Simulation summary

| Compound | Space group | Case | measured | Functional | Remark | Result |
|---|---|---|---|---|---|---|
| hexagonal ZnS | - | (10-10) surface plane, 13.3 Å film | ZnS (zincblende, F-43m): electron affinity = 3.9 eV | PBE | - | electron affinity 3.84 eV |
| SbPO4 | P21/m | - | - | PBEsol | - | formation energy -1.91 eV per atom |
| RhCo | C2/m | (001) surface plane, 11.8 Å film | - | PBEsol | - | mean distance to the nearest neighbour 2.503 Å; distance between the film's outermost nuclei 10.18 Å; shortest distance between two atoms 2.455 Å |
| Ti3MoN2 | Imm2 | (010) surface plane, 6.2 Å film | - | PBEsol | - | density of states within about 0.2 eV of the Fermi level 1.000 states/eV per atom |
| PbSnSTe | R3m | (11-20) surface, 4.3 Å film | - | PBE | - | electron affinity 3.34 eV |
| hexagonal LaCl3 | - | (0001) surface plane, 4.4 Å film | - | PET-OMat-S+D3(BJ) (machine-learned potential) | - | surface energy 0.26 J/m² |
| Pt2Si3 | P63/mmc | Si(Pt)^{0}, 30-atom cell | - | r²SCAN | - | density of states within about 0.4 eV of the Fermi level 0.261 states/eV per atom |
| Ge2BiSb3Te8 | Pm | Vac(Sb)^{0} (next to 3 Sb and 3 Te), 28-atom cell, from the pure elements | - | AM05 | doubtful: it includes the strain energy of another functional's geometry | formation energy 0.80 eV |